DFT results

We ran r2SCAN shifted to the HSE06 gap on Ag2MgTiS4 (I-4, #82) and found that its calculated optical absorption onset relative to Eg is 0.39 eV, its energy at which direct absorption first reaches 10 per micrometre is 2.89 eV, its absorption coefficient at 589 nm from direct transitions is 0.00 per μm and its ideal PCE at 0.5 μm absorber thickness (direct transitions only) is 6.2 %.

When Bi4As2S3 (P-3m1, #164) is calculated with r2SCAN shifted to the HSE06 gap + spin-orbit coupling, the calculated optical absorption onset relative to Eg is 0.22 eV, the energy at which direct absorption first reaches 10 per micrometre is 0.82 eV, the absorption coefficient at 589 nm from direct transitions is 85 per μm and the ideal PCE at 0.5 μm absorber thickness (direct transitions only) is 0.5 %.